Within LAK on r2SCAN geometries, an O atom (bonded to 2 In, 1 Ga and 1 Zn; 3.95 Å from the defect) at an O vacancy (charge 0; the missing O was bonded to 1 In, 1 Ga and 1 Zn; nearest metals Ga at 1.6 Å, In at 1.8 Å, Zn at 1.9 Å, Zn at 3.1 Å and Zn at 3.1 Å) in amorphous InGaZnO4 of low density (5.53 g/cm³) (remark: such values missed their lab check; a learned potential made the glass; includes a lasting rearrangement of the glass) is found to have a C_Q (e²qQ/h) of ¹⁷O of -2.50 MHz.
Within rev-vdW-DF2//r2SCAN+rVV10, adsorption structure of SiH₃(NiPr₂) on dehydrated a-SiO₂ bearing 1.4 free OH nm⁻² and strained, surface-exposed silicon atoms (coverage 0.69 per nm², reacted: split into SiC6H16N (on O) and H (on Si), 1 Si-H bond opened) (remark: the same calculation in r2SCAN+rVV10 missed its lab check; one small patch, and a learned potential made the glass; the surface is metastable, as it has a lower form; other products may be lower) is found to have a reactive adsorption energy from the gas (negative if exothermic) of -3.05 eV.